hexagonal molybdenum phosphide in No. 187, freestanding (0001) thin film (t = 1.11 nm), 7 atomic layers thick, Mo-terminated top and bottom, top side covered with 5.5 ordered F adatoms per nm² / DFT (r2SCAN) (remark: not checked against measurements; magnetic here, unlike the bulk, perhaps spuriously) / adsorption energy per F atom (against ½ F2, negative if bound, without zero-point energy) -4.29 eV